- α-quartz silicon(IV) oxide in No. 154, S at the O position adjacent to a Si vacancy (S_O–V_Si), charge 0, atom: S with 2 O at 1.62 Å and 1 Si at 2.47 Å, part of the defect: HSE06 ΔSCF on r²SCAN geometries (remark: such values missed their lab check, which had only other elements) S 2p BE shift referenced to the sulfur-on-oxygen defect with charge 0 4.46 eV